Computed values

AgCuZnSiTeS3 (P1), (010) surface | DFT-r2SCAN | surface energy: 0.41 J/m²